Calculated properties

formula & symmetry & system & functional & remark & result & experiment \\
\hline
InTaS2Se2 & Pm, monoclinic & - & r2SCAN+D3(BJ) & doubtful & conduction-band effective mass 0.71 m0 & - \\
CaLi2ZrS4 & Pc, monoclinic & - & SevenNet-l3i5 (machine-learned potential) & - & isotropic shear modulus μ (Hill approximation) 20.74 GPa; VRH Young's modulus 54.86 GPa & - \\
Na2MgSe2 & Ibam, orthorhombic & uniaxial strain ∥ [001]: +1.2% & GGA-PBEsol & - & average volume per atom 25.2 Å3/atom & - \\
W2SSe3 & P3m1 & -1% uniaxial strain along [1-100] & PBE+D3(BJ) & - & frequency of the lowest Γ-point optical mode (negative values denote imaginary frequencies) 27.69 cm^-1; one-third of the trace of the high-frequency dielectric tensor 12.79; orientationally averaged refractive index in the long-wavelength limit 3.577 & - \\
dolomite-type SrB2SnO6 & R-3, rhombohedral & (0001) plane strained biaxially by +3%, remaining dimensions unchanged & PET-MAD-S 1.6 (machine-learned potential) & - & strain energy Es 20.94 meV per atom; mean biaxial stress (tension positive) 8.832 GPa & - \\
SrAgMnAs2 & I-4m2, tetragonal & fixed SrCuMnAs2 cell & LAK & - & density of electronic states g(E) within roughly 0.2 eV on either side of the Fermi level 0.247 states/eV per atom; spin polarization ratio near the Fermi energy 73.92 %; largest atomic spin magnetic moment 4.031 Bohr magnetons & - \\
divanadium hydride & I4_1/amd, tetragonal & +2% isotropic strain within the (100) plane & RPBE & - & calculated bandgap 0.00 eV & unstrained VH0.5 (alloy): band gap = 0 eV (a metal, no gap) \\
Cd6Sb3As & R-3m & - & MACE-MPA-0 (machine-learned potential) & - & average volume per atom 30.7 Å3/atom & - \\
ordered In1.5Al0.5O3 & R3, rhombohedral & -1.6% isotropic strain within the (0001) plane & LDA & - & mean biaxial stress (tension positive) -6.508 GPa & - \\
Sn2GePb5 & Pmm2, orthorhombic & +1% isotropic strain within the (001) plane & GGA-PBEsol & - & a-axis length 4.696 Å; b-axis lattice constant 9.508 Å; lattice constant c 6.624 Å; volumetric mass density 7.557 g/cm³; average nearest-neighbor distance ⟨dNN⟩ 2.826 Å; shortest bond length from Sn to its first coordination sphere 2.737 Å & - \\
Pb3ZrPtSe7 & I4mm, tetragonal & - & r²SCAN & - & density of electronic states g(E) within roughly 0.4 eV on either side of the Fermi level 0.298 states/eV per atom & - \\
KBiZr2O6 & Fm-3m, cubic & - & MACE-MPA-0 (machine-learned potential) & - & heat of formation -2.53 eV atom⁻¹ & - \\